Calculated properties

We ran HSE on Mg on Ga's site with added H near the interface of Al2O3 on GaN(0001) (6.2 Å deep in GaN, interface 1, Ga-face (0001) GaN/Al2O3) (remark: one site in one model; not checked against measurements) and found that its E_bind(H) referenced to H interstitial 5.1 Å deep in GaN, E_F at valence-band maximum of GaN, positive for binding is 0.77 eV, its E_bind(H) w.r.t. H_i 5.1 Å into GaN, positive if bound, E_F = E_midgap of GaN is 0.86 eV and its H binding energy, interstitial reference 5.1 Å into the GaN (positive = bound), n-type limit with E_F at the GaN CBM is 0.17 eV.